Computed values

With TASK, we obtain for Pt2Sn2VS10 (P-3m1) (lattice parameters set to VSn2Pt2Se10 values) a computed band gap of 0.00 eV.